Computed values

KCd₂Zn₂P₃ (R3̄m), temperature: 300 / Boltzmann equation in PET-MAD, on a structure that the potential relaxed and DFT didn't / off-diagonal fraction κOD/κL at 300 K (phonon Boltzmann transport, MLFF): 6 % / fractional four-phonon scattering rate Γ4/Γ_tot of heat-carrying phonons at 300 K from the Boltzmann transport equation (BTE) using an ML interatomic potential: 15 % / thermal-conductivity-weighted median phonon mean free path at 300 K from the BTE with a machine-learning interatomic potential: 12.0 nm